The complex formed by a carbon substitutional on oxygen and a hafnium substitutional on zirconium in m-ZrO2 (charge +1, spin 1/2, on the O site with 3 Zr at a mean 2.09 Å, about C1 symmetry, nucleus: O with 3 Zr at 2.05 to 2.15 Å, 2.75 Å from the atom with the most spin) was studied in HSE06, where its smallest-magnitude principal value of the ¹⁷O hyperfine tensor equals -2.99 MHz, its ¹⁷O HFC principal value Aii (second largest in magnitude) equals -3.36 MHz, its principal component of A(¹⁷O) with the largest absolute value equals -14.6 MHz and its core-polarization contribution to the ¹⁷O isotropic hyperfine coupling constant equals 2.90 MHz.
The complex formed by a germanium substitutional on aluminum and a germanium substitutional on aluminum in corundum (Al2O3) (charge -1, spin 1/2, about C1 symmetry, nucleus: O with 2 Al at 1.80 to 1.92 Å and 2 Ge at 1.90 to 2.15 Å, 1.9 Å from the atom with the most spin) was studied in HSE06 (remark: this charge is never the stable one), where its smallest-magnitude principal value of the ¹⁷O hyperfine tensor equals -20.6 MHz, its ¹⁷O HFC principal value Aii (second largest in magnitude) equals -20.6 MHz, its principal component of A(¹⁷O) with the largest absolute value equals -52.0 MHz and its core-polarization contribution to the ¹⁷O isotropic hyperfine coupling constant equals 8.06 MHz.
Within HSE06, Sr on Hf's site next to a vacancy of O in HfO2 (Pca21) (charge +1, spin 1/2, on the O site with 3 Hf at a mean 2.10 Å, about C1 symmetry, nucleus: O with 3 Hf at 2.12 to 2.16 Å and 1 Sr at 2.72 Å, 2.66 Å from the atom with the most spin) (remark: this charge is never the stable one; the electron may be partly the host's own) is found to have a smallest-magnitude principal value of the ¹⁷O hyperfine tensor of -2.10 MHz, a ¹⁷O HFC principal value Aii (second largest in magnitude) of -2.29 MHz, a principal component of A(¹⁷O) with the largest absolute value of -13.0 MHz and a core-polarization contribution to the ¹⁷O isotropic hyperfine coupling constant of 2.85 MHz.
Within HSE06, the complex formed by a hafnium substitutional on germanium and a vacancy on the germanium sublattice in α-quartz GeO2 (charge -1, spin 1/2, about C1 symmetry, nucleus: O with 1 Ge at 1.70 Å and 1 Hf at 2.02 Å, part of the defect, 3.42 Å from the atom with the most spin) is found to have a smallest-magnitude principal value of the ¹⁷O hyperfine tensor of 0.20 MHz, a ¹⁷O HFC principal value Aii (second largest in magnitude) of 0.28 MHz, a principal component of A(¹⁷O) with the largest absolute value of -0.39 MHz and a core-polarization contribution to the ¹⁷O isotropic hyperfine coupling constant of 0.00 MHz.
Within HSE06, a ruthenium substitutional on titanium in antiferrodistortive SrTiO3 (charge -1, spin 1/2, about C4h symmetry, nucleus: O with 1 Ti at 1.89 Å, 1 Ru at 2.00 Å and 3 Sr at 2.68 to 2.85 Å, 2.0 Å from the atom with the most spin, mean of 4 alike) (remark: some of the distortion may be the host's own) is found to have a smallest-magnitude principal value of the ¹⁷O hyperfine tensor of 5.13 MHz, a ¹⁷O HFC principal value Aii (second largest in magnitude) of 7.14 MHz, a principal component of A(¹⁷O) with the largest absolute value of -14.6 MHz and a core-polarization contribution to the ¹⁷O isotropic hyperfine coupling constant of 5.27 MHz.
Within HSE06, the complex formed by a hafnium substitutional on lanthanum and a hafnium substitutional on lanthanum in A-type La2O3 (charge +1, spin 1/2, about C1 symmetry, nucleus: O with 1 Hf at 2.05 Å and 3 La at 2.39 to 2.46 Å, 2.05 Å from the atom with the most spin, mean of 2 alike) (remark: this charge is never the stable one) is found to have a smallest-magnitude principal value of the ¹⁷O hyperfine tensor of 0.17 MHz, a ¹⁷O HFC principal value Aii (second largest in magnitude) of 0.32 MHz, a principal component of A(¹⁷O) with the largest absolute value of -13.1 MHz and a core-polarization contribution to the ¹⁷O isotropic hyperfine coupling constant of 3.21 MHz.
The complex formed by a titanium substitutional on hafnium and an yttrium substitutional on hafnium in Hf1 O4 Si1 (I41/amd) (charge 0, spin 1/2, about C1 symmetry, nucleus: O with 1 Si at 1.67 Å, 1 Ti at 2.18 Å and 1 Y at 2.33 Å, with the most spin) was studied in HSE06, where its smallest-magnitude principal value of the ¹⁷O hyperfine tensor equals 12.5 MHz, its ¹⁷O HFC principal value Aii (second largest in magnitude) equals 16.2 MHz, its principal component of A(¹⁷O) with the largest absolute value equals -234 MHz and its core-polarization contribution to the ¹⁷O isotropic hyperfine coupling constant equals 70.3 MHz.
A tungsten substitutional on titanium in rutile TiO2 (charge 0, spin 1, about Cs symmetry, nucleus: O with 2 Ti at 1.96 to 2.02 Å and 1 W at 1.98 Å, 3.47 Å from the atom with the most spin, mean of 2 alike) was studied in HSE06, where its smallest-magnitude principal value of the ¹⁷O hyperfine tensor equals 4.20 MHz, its ¹⁷O HFC principal value Aii (second largest in magnitude) equals 4.29 MHz, its principal component of A(¹⁷O) with the largest absolute value equals -5.70 MHz and its core-polarization contribution to the ¹⁷O isotropic hyperfine coupling constant equals 1.33 MHz.
The complex formed by a gallium substitutional on silicon and a sulfur substitutional on oxygen in alpha-quartz SiO2 (P3221) (charge 0, spin 1/2, about C1 symmetry, nucleus: O with 2 Si at 1.59 to 1.62 Å, 3.02 Å from the atom with the most spin) was studied in HSE06, where its smallest-magnitude principal value of the ¹⁷O hyperfine tensor equals 1.97 MHz, its ¹⁷O HFC principal value Aii (second largest in magnitude) equals 2.04 MHz, its principal component of A(¹⁷O) with the largest absolute value equals -12.1 MHz and its core-polarization contribution to the ¹⁷O isotropic hyperfine coupling constant equals 3.71 MHz.
The complex formed by a lanthanum substitutional on hafnium and a tungsten substitutional on hafnium in ordered Hf0.5Zr0.5O2 (Pc) (polar orthorhombic phase, Hf and Zr in alternate (001) planes, charge -1, spin 1, about C1 symmetry, nucleus: O with 1 W at 2.07 Å, 1 Hf at 2.14 Å and 1 Zr at 2.15 Å, 2.07 Å from the atom with the most spin) was studied in HSE06, where its smallest-magnitude principal value of the ¹⁷O hyperfine tensor equals 0.64 MHz, its ¹⁷O HFC principal value Aii (second largest in magnitude) equals -1.04 MHz, its principal component of A(¹⁷O) with the largest absolute value equals 5.94 MHz and its core-polarization contribution to the ¹⁷O isotropic hyperfine coupling constant equals 1.20 MHz.